Computed values

compound; space group; theory; remark; alloy formation enthalpy from the Fm-3m parent compounds K₂NaIrH₆ and Ag₂NaIrH₆ [meV/atom]
KAgNaIrH6; F-43m; hybrid DFT (HSE06); doubtful: it includes the strain energy of another functional's geometry; 12.40